DFT results

When LiMnAs (P4/nmm) is calculated with r2SCAN meta-GGA, the energy of formation is -0.71 eV/atom.